ordered Mg0.25Zn0.75Se (space group P-43m), Sc substituting for Mg, alloy with ordered site occupancies
functional: DD-RSH-CAM
remark: less sure for a partly filled d or f shell; this method missed its lab check
charge-state transition level (+1/0) referenced to the VBM: 3.13 eV
charge-state transition level (+1/0) under the CBM: 0.24 eV

H2* on dmbd-precovered Ru(10-15) (1.8 dmbd/nm²), 1.69 nm² cell, dmbd: 2,3-dimethylbutadiene
functional: optB88-vdW//rev-vdW-DF2
remark: the same calculation in rev-vdW-DF2 missed its lab check on clean surfaces; an adsorbed state may be short-lived; it may split as it lands
binding energy to the surface (negative if bound): -0.48 eV

wurtzite ZnO (space group P63mc), Na on Zn's site next to S on O's site, charge +3, C1 but nearly Cs symmetry, local vibrational mode: the 3rd highest of 6 found about its light atoms, mostly of atoms other than the defect's S, in a phonon gap
functional: r2SCAN
remark: its lab check passed, but had no case like this; further local modes may be missing
harmonic wavenumber ν̃: 350 1/cm
harmonic vibrational wavenumber after ³²S → ³⁴S isotopic substitution at the S atom of the defect: 350 1/cm

an N vacancy with added H near the interface of SiO2 on the polar faces of GaN, 3.9 Å into the GaN from interface 1, the Ga face, (0001), of GaN against SiO2
functional: HISS
remark: one site in one model; a metastable level in HSE06; the same calculation in HSE06 missed its lab check
thermodynamic charge transition level ε(+1/0) referenced to the GaN valence band maximum: 2.33 eV

crystalline Fe3(CO)9S2, molecular solid crystallizing in P-1, primitive cell containing 2 formula units
functional: r²SCAN+rVV10//rev-vdW-DF2
remark: the same calculation in rev-vdW-DF2 missed its lab check on differences between like compounds; melting and decomposition are ignored; a very soft mode may overstate the entropy and pressure
log₁₀[p_vap(0 °C)/Pa]: -4.4
log₁₀[p_vap(25 °C)/Pa]: -2.5
log₁₀[p_vap(50 °C)/Pa]: -0.9
log₁₀[p_vap(100 °C)/Pa]: 1.7
equilibrium sublimation temperature at p = 1 Torr: 382 K

low-cristobalite SiO2(101) (single-silanol coverage: 4.9 nm⁻²), band of the O-C stretch of CH3 bonded to O (the 2nd highest in wavenumber of 3 such; one mode per cell) at the reacting site before the step O-Hf(OMe)3* → O-HfH(OMe)2* + H2C=O (earlier: Hf(OMe)4 monomer binds at O-H and loses OMe as MeOH), cell area 1.6 nm²
functional: r²SCAN+rVV10
remark: such values missed their lab check in r2SCAN+rVV10
band position (harmonic approximation): 1108 1/cm

NMe3 adsorbed on bare monoclinic ZrO2(-111), molecularly adsorbed at 0.75 per nm²
functional: r²SCAN+rVV10
ΔE_ads (negative means binding): -1.46 eV

TiN/Al0.67Sc0.33N/TiN stack in short circuit ((0001)-oriented wurtzite film, Ti-terminated (111) electrodes), 8 cation planes thick, ordered alloy with zigzag chains of the rarer cation, rock-salt TiN strained to fit the film, single domain, with In in place of all the outermost cations at its top interface, polarized away from the top interface
functional: r²SCAN+rVV10
remark: the same calculation in HSE06 missed its lab check; the electrode is strained by up to 5.6%; an interface reacted
conduction-band offset from the electrode Fermi level (P away from the interface): 1.94 eV
electron injection barrier at the electrode to which the polarization points: 1.66 eV
Φ_p (P pointing away from the interface): 1.25 eV
hole injection barrier at the electrode to which the polarization points: 1.52 eV

bare RuO2(110), ordered monolayer of the thiol C8H18S (R-SH → RS* + H*, R = octyl, H* on a surface anion), 5.1 molecules per nm², 2 per cell
functional: BEEF-vdW on rev-vdW-DF2 geometries
remark: this kind of calculation missed its lab check; r2SCAN+rVV10's magnetism here may be an artefact; such changes were mostly too negative; a packing that reacted further is lower, so the layer may not last; without spin, though the layer may be magnetic
work function shift ΔΦ on coating: -2.07 eV

Al(CH3CH(CH2)CH3)3 adsorbed on Al-terminated RuAl(100) precovered with 1.2 chd per nm², 1.61 nm² cell, chd: 1,3-cyclohexadiene
functional: optB88-vdW//rev-vdW-DF2
remark: the same calculation in rev-vdW-DF2 missed its lab check on clean surfaces
binding energy to the surface (negative if bound): -1.33 eV

near-interfacial V atom occupying one Si site in a stack of SiO2 on the polar planes of 4H-SiC, interface 2: SiO2 on C-face 4H-SiC(000-1), depth in SiC: 1.3 Å, nearest neighbors of site: 4 C
functional: HSE06
remark: one site in one model
net spin magnetic moment in charge state -1: 2 Bohr magnetons
shortest bond distance from the V atom, to a neighbouring C, charge state -1: 2.001 Å
IAO partial charge on V (charge state -1): 1.06 e
peak single-atom spin from Hirshfeld population analysis, on V, in the -1 charge state: 1.78 Bohr magnetons

α-gallium mononitride, complex formed by Al substituting for Ga and Ca substituting for Ga, charge 0, spin 1/2, about C1 symmetry, nucleus: N with 3 Ga at 1.96 to 1.98 Å and 1 Ca at 2.26 Å, with the most spin
functional: PBEsol on HSE06 geometries
isotropic hyperfine parameter A_iso of ¹⁴N: 12.7 MHz
dipolar hyperfine coupling T of ¹⁴N (A∥ = A_iso + 2T): 18.3 MHz
e²Qq/h (¹⁴N): 0.47 MHz
net spin within the atom's Voronoi cell: 0.397 electrons

Si2H6 on Rh(111) with 2.5 Me-amd nm⁻² preadsorbed, 1.57 nm² cell, Me-amd: N,N'-dimethylacetamidinate
functional: RPBE//rev-vdW-DF2
remark: the same calculation in rev-vdW-DF2 missed its lab check on clean surfaces; it may split as it lands
binding energy to the surface (negative if bound): 0.14 eV

isolated platinum atom adsorbed on pristine monoclinic HfO2(-111)
functional: r²SCAN+rVV10
shortest adatom–O bond length at the saddle point of the hop with the lowest activation energy: 2.06 Å
adatom z coordinate at the saddle point of the easiest hop, with the clean surface's topmost atom at z = 0: 0.68 Å
net Bader charge at the saddle point of the lowest-energy hopping path: -0.12 e
magnitude of the Hirshfeld atomic spin population N↑ − N↓ of the adatom at the easiest hop's saddle point: 0.00 Bohr magnetons

homogeneous gas reaction in which WOCl4 and In(CH3)3 swap ligands to yield WO(CH3)Cl3 and In(CH3)2Cl
functional: ωB97M-V//ωB97X-D3(BJ)
transmission coefficient κ (Eckart tunneling, highest TS, 100 °C): 1
transmission coefficient κ (Eckart tunneling, highest TS, 200 °C): 1
transmission coefficient κ (Eckart tunneling, highest TS, 300 °C): 1
transmission coefficient κ (Eckart tunneling, highest TS, 400 °C): 1

bilayer of α-In2Se3-type In2S3, upper layer fourfold side up and lower layer fourfold side down, sliding from AbBcA BaCcB to AbBcA CbAaC stacking, P_⊥ = 2 GPa, sites bottom → top, anions uppercase
functional: rev-vdW-DF2
remark: not checked against measurements; a layer's own planes slip at some shifts, so it may keep its form only by symmetry
lattice constant a (taken from the isolated layer and kept fixed): 3.891 Å
change in the vacuum-to-vacuum electric potential difference, top minus bottom: -40.6 mV
switchable 2D polarisation (half the magnitude of the change in vertical dipole per unit area): 0.180 pC/m